Calculated properties

[LDA] ZrSi2O6 (C222), -4.5% biaxial strain in the (100) plane: electron effective mass m* = 0.61 m0
[PBE+D3(BJ)] InGa3Se2S2 (P3m1), +1% biaxial strain in the (0001) plane: hole eff. mass (directional harmonic avg.) = 0.245 m0, strain-induced change in total energy = 1.488 meV atom⁻¹, mean in-plane normal stress in the tension-positive convention = 1.053 GPa